crystal, symmetry, case, functional, remark, result
KZn4P3, #166, "As_{P} center (6-fold site), substitution level 1/12", LDA, doubtful: it includes the strain energy of another functional's geometry, substitution energy E_sub 0.07 eV
Hf3Zr4CN6, #1, "O_{N} center (site 1 of 6), substitution level 1/12", LDA, -, D(E) averaged from about 0.4 eV below to about 0.4 eV above EF 0.296 states/eV per atom
In7Te10, #155, -, TASK, -, calculated max. energy gap near EF 1.943 eV; calculated gap between the highest occupied and lowest unoccupied levels 1.943 eV
Y2CoZn, #123, "Y_{Zn}^{0} center, supercell of 32 atoms", r2SCAN, -, "avg. 1NN radial relaxation around the defect (+ outward, − inward) 0.025 Å; max. displacement of host atoms 0.137 Å"